First-principles data

[DFT-r2SCAN] orthorhombic mercuric fluoride [#64], (131) facet: surface energy σ = 0.3 J m-2
[DFT-r2SCAN] monoclinic Ba4Gd3Y5O15 [#6]: density ρ = 6.37 g/cc, energy above the lowest-energy combination of other phases = 45 meV atom⁻¹, cohesive energy (E_coh) = 6.51 eV per atom